DFT results

Formula & Symmetry & Theory & Result \\
\hline
Be2Te7Cl6 & Pnnm & r2SCAN with spin–orbit coupling & SOC-induced valence-band spin splitting 0.00 meV; α (VB spin splitting) 0.00 eV Å; conduction-electron spin splitting 0.00 meV; conduction band spin splitting parameter αc 0.00 eV Å \\
Ga2InKBr8 & P-3 & r2SCAN with spin–orbit coupling & SOC-induced valence-band spin splitting 0.00 meV; α (VB spin splitting) 0.00 eV Å; conduction-electron spin splitting 0.00 meV; conduction band spin splitting parameter αc 0.00 eV Å \\
BiZn2K2Sb & P-6m2 & r2SCAN with spin–orbit coupling & SOC-induced valence-band spin splitting 0.00 meV; conduction-electron spin splitting 0.00 meV \\
ZrYO3 & C2 & r2SCAN with spin–orbit coupling & SOC-induced valence-band spin splitting 3 meV; conduction-electron spin splitting 0.00 meV \\
SnSrO3 & Imma & r2SCAN with spin–orbit coupling & SOC-induced valence-band spin splitting 0.00 meV; α (VB spin splitting) 0.00 eV Å; conduction-electron spin splitting 0.00 meV; conduction band spin splitting parameter αc 0.00 eV Å \\
Al2Bi2K2O7 & P-3m1 & r2SCAN with spin–orbit coupling & SOC-induced valence-band spin splitting 0.00 meV; α (VB spin splitting) 0.00 eV Å; conduction-electron spin splitting 0.00 meV; conduction band spin splitting parameter αc 0.00 eV Å \\
ZnThAsN & R-3m & r2SCAN with spin–orbit coupling & SOC-induced valence-band spin splitting 0.00 meV; α (VB spin splitting) 0.00 eV Å; conduction-electron spin splitting 0.00 meV; conduction band spin splitting parameter αc 0.00 eV Å \\
ZrGaBr7 & Pc & r2SCAN with spin–orbit coupling & SOC-induced valence-band spin splitting 43 meV; α (VB spin splitting) 0.22 eV Å; conduction-electron spin splitting 0.00 meV; conduction band spin splitting parameter αc 0.11 eV Å \\
AgLaGeTe3 & P2_1/m & r2SCAN with spin–orbit coupling & SOC-induced valence-band spin splitting 0.00 meV; α (VB spin splitting) 0.00 eV Å; conduction-electron spin splitting 0.00 meV; conduction band spin splitting parameter αc 0.00 eV Å \\
ScSbSe3 & P2_1/m & r2SCAN with spin–orbit coupling & SOC-induced valence-band spin splitting 0.00 meV; α (VB spin splitting) 0.00 eV Å; conduction-electron spin splitting 0.00 meV; conduction band spin splitting parameter αc 0.00 eV Å \\
CdPbTeO6 & P-31c & r2SCAN with spin–orbit coupling & SOC-induced valence-band spin splitting 0.00 meV; α (VB spin splitting) 0.00 eV Å; conduction-electron spin splitting 0.00 meV; conduction band spin splitting parameter αc 0.00 eV Å \\
NaTlBr4 & Cmcm & r2SCAN with spin–orbit coupling & SOC-induced valence-band spin splitting 0.00 meV; α (VB spin splitting) 0.00 eV Å; conduction-electron spin splitting 0.00 meV; conduction band spin splitting parameter αc 0.00 eV Å \\
GaKS2 & C2/c & r2SCAN with spin–orbit coupling & SOC-induced valence-band spin splitting 0.00 meV; α (VB spin splitting) 0.00 eV Å; conduction-electron spin splitting 0.00 meV; conduction band spin splitting parameter αc 0.00 eV Å \\
BiAu2Cs4As & Amm2 & r2SCAN with spin–orbit coupling & SOC-induced valence-band spin splitting 8 meV; α (VB spin splitting) 0.18 eV Å; conduction-electron spin splitting 7 meV; conduction band spin splitting parameter αc 0.20 eV Å \\
C15H14N2O6 & P-1 & r2SCAN with spin–orbit coupling & SOC-induced valence-band spin splitting 0.00 meV; α (VB spin splitting) 0.00 eV Å; conduction-electron spin splitting 0.00 meV; conduction band spin splitting parameter αc 0.00 eV Å \\
AlFeLiH6 & P6_3 & r2SCAN with spin–orbit coupling & SOC-induced valence-band spin splitting 0.00 meV; conduction-electron spin splitting 0.00 meV \\
Cs2PdCl2F2 & Cmmm & r2SCAN with spin–orbit coupling & SOC-induced valence-band spin splitting 0.00 meV; α (VB spin splitting) 0.00 eV Å; conduction-electron spin splitting 0.00 meV; conduction band spin splitting parameter αc 0.00 eV Å \\
BiLa2Rb3Se6 & C2/m & r2SCAN with spin–orbit coupling & SOC-induced valence-band spin splitting 0.00 meV; α (VB spin splitting) 0.00 eV Å; conduction-electron spin splitting 0.00 meV; conduction band spin splitting parameter αc 0.00 eV Å \\
cubic HfPbO3 & Pm-3m & r2SCAN with spin–orbit coupling & SOC-induced valence-band spin splitting 0.00 meV; α (VB spin splitting) 0.00 eV Å; conduction-electron spin splitting 0.00 meV; conduction band spin splitting parameter αc 0.00 eV Å \\
PaSr2Tl3Se6 & C2/m & r2SCAN with spin–orbit coupling & SOC-induced valence-band spin splitting 0.00 meV; α (VB spin splitting) 0.00 eV Å; conduction-electron spin splitting 0.00 meV; conduction band spin splitting parameter αc 0.00 eV Å \\
C17H17NO5 & P-1 & r2SCAN with spin–orbit coupling & SOC-induced valence-band spin splitting 0.00 meV; α (VB spin splitting) 0.00 eV Å; conduction-electron spin splitting 0.00 meV; conduction band spin splitting parameter αc 0.00 eV Å \\
Na3Ag3MgBr8 & R-3m & r2SCAN with spin–orbit coupling & SOC-induced valence-band spin splitting 0.00 meV; α (VB spin splitting) 0.00 eV Å; conduction-electron spin splitting 0.00 meV; conduction band spin splitting parameter αc 0.00 eV Å \\
AlGa4CuTe8 & P-42m & r2SCAN with spin–orbit coupling & SOC-induced valence-band spin splitting 0.00 meV; α (VB spin splitting) 0.26 eV Å; conduction-electron spin splitting 12 meV; conduction band spin splitting parameter αc 0.27 eV Å \\
C3H8N2O & P2_1/c & r2SCAN with spin–orbit coupling & SOC-induced valence-band spin splitting 0.00 meV; α (VB spin splitting) 0.00 eV Å; conduction-electron spin splitting 0.00 meV; conduction band spin splitting parameter αc 0.00 eV Å \\